MACE-MPA-0 (machine-learned potential) gives Ni3Cu [Pmmn] a volume of 11.2 Å^3/atom.

hybrid DFT (HSE06) predicts that FeCoPt4 [P21/m] has a calculated VBM–CBM gap of 0.00 eV.

PET-OMat-S (machine-learned potential) gives FeCo4Mn [P6/mmm] an enthalpy of formation of 0.13 eV per atom.

DFT-PBEsol gives GaAl2P3 [P3m1] (ε = +1.6% along [0001], all other strain components zero) a minimum optical phonon frequency ω_min at the Γ point (imaginary modes negative) of 85.20 cm⁻¹.

hybrid DFT (HSE06) predicts that BeZnHg3Te5 [Pm] (-3% biaxial strain parallel to (001), zero out-of-plane strain) has a calculated VBM–CBM gap of 0.89 eV.

DFT-PBEsol predicts that BaNi2Zn3 [Cmcm] (under +3.38% shear between [001] and [010]) has a density of states N(E) averaged over approximately EF ± 0.4 eV of 0.576 states/eV per atom, a strain energy Es of 2.865 meV/atom and a τ_shear of 1.585 GPa.

DFT-PBEsol predicts that Sr2Ta2O7 [Cmc21] (-1.5% uniaxial strain along [010]) has a strain energy Es of 1.510 meV/atom and a σ (uniaxial, tension positive) of -1.926 GPa.

DFT (LDA) predicts that KHgBr3 [Pm-3m] has a Poisson's ratio from the Hill-averaged bulk and shear moduli of 0.366, a speed of sound (longitudinal, polycrystalline) of 3.068 km s⁻¹, a polycrystalline transverse sound velocity of 1.409 km s⁻¹ and a Debye temperature derived from elastic moduli of 148.7 K.